When the gas-phase reaction Pb(NH2)2 → Pb(NH2) + NH2 is calculated with a collision-limit estimate on ωB97M-V//PBE0-D3(BJ) (remark: not checked against measurements), the log10 of the upper-bound first-order rate constant (s⁻¹) in the high-pressure limit at 200 °C is -10.6, the log10 of the upper-bound first-order rate constant (s⁻¹) in the high-pressure limit at 300 °C is -5.8 and the log10 of the upper-bound first-order rate constant (s⁻¹) in the high-pressure limit at 400 °C is -2.4.
When the reaction [C6H13S]* + HfCp(NMe2)3 → NMe2* + [C6H13S]Hf(C5H5)(NMe2)2 (HfCp(NMe2)3 = (cyclopentadienyl)tris(dimethylamido)hafnium) at a full inhibitor layer of hexanethiol (bound by HexSH + OH* → C6H13S* + H2O; 4.2 per nm²), less one molecule per cell, on a-HfO2 with an OH site density of 6.7 sites/nm² (1.19 nm² cell) is calculated with rev-vdW-DF2//r2SCAN+rVV10 (remark: not checked against measurements; from a constrained structure, not a true saddle; one patch of a glass that a learned potential made), the energy of the transition state with respect to the separated reactants is 1.03 eV and the activation energy from the adsorbed state is 1.86 eV.